Simulation summary

Task: estimate the r2SCAN+rVV10 result for a free-standing (110) film of 10 cation layers cut from monoclinic (P21/c) HfO2 (bare) (remark: not checked against measurements).
Answer: effective coordination number (ECN) in cation layer 1 from the surface, top and bottom averaged 5.3, effective coordination number (ECN) in cation layer 2 from the surface, top and bottom averaged 6.5, effective coordination number (ECN) in cation layer 3 from the surface, top and bottom averaged 6.7, effective coordination number (ECN) in cation layer 4 from the surface, top and bottom averaged 6.7 and effective coordination number (ECN) in cation layer 5 from the surface, top and bottom averaged 6.8

Q: What does PBEsol on HSE06 geometries give for an Al<sub>Zr</sub> center in monoclinic zirconium dioxide (P2<sub>1</sub>/c) (net charge +1, spin quantum number 1, approx. C1 local symmetry) (remark: a lower, rearranged state exists)?
A: The summed spin population Σρ(Al) is -0.01 electrons, the summed spin population Σρ(O) is 2.07 electrons and the summed spin population Σρ(Zr) is -0.06 electrons.